a shorted capacitor of polar (Pca21) Hf0.5Zr0.5O2 (001) between Si-ended CoSi2(001) electrodes, 8 cation planes thick, ordered alloy, fluorite-type CoSi2 strained to fit the film, abrupt single-domain model, polarization counted from cubic fluorite, with 1 O added for each outermost cation at its top interface, polarized toward the top interface; PBEsol with a finer k-mesh on r2SCAN+rVV10 geometries (remark: not checked against measurements; the electrode is strained by up to 5.1%; an electrode reconstructed; includes any change in the interface's reconstruction); energy of the oxidized interface relative to the stoichiometric one (uncorrected, referenced to O$_{2}$ at 0 K): -4.26 eV per O added